| Compound | Functional | E − E_initial [eV] |
|---|---|---|
| Si: the Si(001) surface with 3 N and 2 H added, structure 6e6f18 | PBEsol | -2.81 |